First-principles data

| crystal | symmetry | case | method | result |
|---|---|---|---|---|
| HfTa2P | Cmcm | - | DFT (r2SCAN) | bare conduction-electron plasma energy Ep 3.93 eV; minimum Drude plasma frequency over polarization directions 3.70 eV; lowest plasmon frequency 20.59 eV; fraction of incident sunlight absorbed by an opaque specimen 46 %; visible light transmittance of a 10 nm film 23 %; hyperbolic bandwidth 0.00 eV |
| SrLaRh2N2 | P-4m2 | - | DFT (r2SCAN) | first-neighbor distance r(Rh–N) 1.90 Å; first-neighbor distance r(La–N) 2.64 Å; first-neighbor distance r(Sr–N) 2.73 Å |
| Ta2V3Si | R-3m | - | DFT (r2SCAN) | wavelength at the reflectance minimum 690 nm; reflectivity at the dip 55 % |
| YbSnI4 | P2/m | - | r2SCAN+rVV10 | mean atoms-in-molecules (AIM) basin volume for Yb 17.9 Å^3; mean atoms-in-molecules (AIM) basin volume for Sn 25.1 Å^3; mean atoms-in-molecules (AIM) basin volume for I 49.0 Å^3 |
| CaN | C2/m | - | DFT (r2SCAN) | incompressibility 56 GPa |
| LaPdP | P6_3/mmc | - | DFT (r2SCAN) | average interband dielectric loss factor ε″ over the 800–2500 nm band 4.2 |
| CaPtCuAl5 | Imm2 | - | DFT (r2SCAN) | Ca 3d partial density of states at the Fermi level per eV per Ca atom 0.22; Pt 5d partial density of states at the Fermi level per eV per Pt atom 0.15; Cu 3d partial density of states at the Fermi level per eV per Cu atom 0.060; Al 3p partial density of states at the Fermi level per eV per Al atom 0.22 |
| Cu4SnP10 | R3m | - | r2SCAN shifted to the HSE06 gap | index of refraction at 589 nm for light polarized perpendicular to the c-axis 4.55; refractive index nc at 589 nm 4.30 |
| AgMnIn2Se4 | Fmm2 | - | r2SCAN+rVV10 | shear modulus of elasticity 11.7 GPa; Young's modulus of elasticity 32.1 GPa; Poisson's ratio 0.37; D_calc 5.38 g/cc; B 34.5 GPa; universal anisotropy 2.8 |
| YV2Si2 | I4/mmm | - | DFT (r2SCAN) | total magnetic moment per atom 0.00 μB/atom |
| Mn2SnCl6 | P-31m | 119Sn Mössbauer spectrum | r2SCAN+rVV10 | Sn IS vs. CaSnO3 or SnO2 4.37 mm/s; ΔEQ(Sn) 0.02 mm/s; electric field gradient (EFG) Vzz at tin nuclei -0.22 ×10²¹ V/m²; tin electric field gradient (EFG) asymmetry parameter 0.00 |
| ordered AgGaSe0.5S1.5 | C2 | - | r2SCAN shifted to the HSE06 gap | calculated optical absorption onset relative to Eg 0.15 eV; direct absorption onset at α = 10 μm⁻¹ 3.32 eV; optical absorption coefficient for vertical transitions at a wavelength of 589 nm 0.72 per μm; ideal solar cell efficiency for a 0.5 μm thick absorber with direct absorption only 18.3 % |
| Li4PmTm3Te8 | R-3m | - | r2SCAN+rVV10 | E_form -1.51 eV atom⁻¹ |
| Cr2ZrO7 | Pnnm | - | r2SCAN+U | resistivity–mean free path product along the worst axis 829 ×10⁻¹⁶ Ω m²; spin polarization of the current 100 % |
| BiSn2Te3 | Immm | - | r2SCAN+rVV10 | N(EF) 0.39 per eV per atom |
| Ba4Rh2Ag5 | P2/m | - | DFT (r2SCAN) | E_form -0.17 eV atom⁻¹ |
| Tl2MgGeCl6 | R-3 | - | r2SCAN+rVV10 | E_form -1.43 eV atom⁻¹ |
| C28H16Br4N4 | P-1 | - | r2SCAN+rVV10 | conduction-band effective mass at 28° from [10−1] 2.0 m_0; conduction-band effective mass at 7° from [101] 2.9 m_0; effective electron mass at 9° to the b* axis 11 m_0 |
| InGaThBr6 | P-31c | - | r2SCAN+rVV10 | energy above hull (E_hull) 84 meV atom⁻¹; E_coh 3.65 eV atom⁻¹; D_calc 4.42 g/cc; E_form (SOC) -1.323 eV atom⁻¹ |
| Gd2H2IBr3 | P3m1 | - | r2SCAN+rVV10 | DOS-weighted average of E − E_VBM over occupied I 5p states -1.53 eV; 4p orbital population per Br atom (occupied states) 5.3; DOS-weighted average of E − E_VBM over occupied Br 4p states -2.43 eV |
| La2MgH8 | Immm | - | r2SCAN shifted to the HSE06 gap | refractive index at 589 nm for light polarized along a 2.70; b-axis refractive index at 589 nm 2.47; refractive index nc at 589 nm 2.52 |
| Bi2Mo3O10(TeO3)2 | C2/c | - | DFT (r2SCAN) | 11 component of the elastic stiffness tensor in Voigt notation 92.8 GPa; 12 component of the elastic stiffness tensor in Voigt notation 27.5 GPa; 13 component of the elastic stiffness tensor in Voigt notation 22.7 GPa; 22 component of the elastic stiffness tensor in Voigt notation 111 GPa; 23 component of the elastic stiffness tensor in Voigt notation 36.1 GPa; 33 component of the elastic stiffness tensor in Voigt notation 94.9 GPa |
| Er3Au3Sb4 | I-43d | - | DFT (r2SCAN) | average electron effective mass 0.29 m_0 |
| Ag4Au4In | I4/mmm | - | DFT (r2SCAN) | calculated band gap including spin-orbit coupling 0.00 eV |